Computed values

| Crystal | System | Theory | Hirshfeld charge on the W atom [e] | Least positive Hirshfeld charge on one F atom [e] | Most positive Hirshfeld charge on one F atom [e] | Hirshfeld charge on the diisopropylamido ligand [e] |
|---|---|---|---|---|---|---|
| gaseous WF5(NiPr2) | name: (diisopropylamido)pentafluorotungsten | ωB97X-D3(BJ) | 0.88 | -0.23 | -0.17 | 0.10 |